Computed values

Formula, Case, Functional, Remark, Bulk modulus (Voigt–Reuss–Hill average) [GPa], G_VRH [GPa]
"ZrO2:Ba (Pca2₁, 3.12% cation-site substitution, 1.56% of O sites vacant for charge balance)", "zero pressure, one Zr31BaO63 SQS", r2SCAN+rVV10, not checked against measurements, 195, 101
"ZrO2:Mg (Pca2₁, 3.12% cation-site substitution, 1.56% of O sites vacant for charge balance)", "zero pressure, one Zr31MgO63 SQS", r2SCAN+rVV10, not checked against measurements, 205, 102
"ZrO2 in the polar orthorhombic Pca2_1 structure with La replacing 12.5% and Ti replacing 6.25% of the cations, charge-balanced by vacancies on 3.12% of the O sites", "zero pressure, one Zr26La4Ti2O62 SQS", r2SCAN+rVV10, not checked against measurements; the polar phase is strongly distorted, 185, 69
polar Pca2₁ HfO2 with cation-site Nb and anion-site N fractions of 6.25% and 3.12% respectively, "zero pressure, one Hf30Nb2O62N2 SQS", DFT (r2SCAN), not checked against measurements, 216, 116